Simulation summary

Task: estimate the r2SCAN meta-GGA result for Hf3ZrNi7Ge6 (R-3m) (remark: doubtful: it includes the strain energy of another functional's geometry).
Answer: energy of mixing from Hf4Ni7Ge6 and Zr4Ni7Ge6 in the Im-3m structure -1.098 meV/atom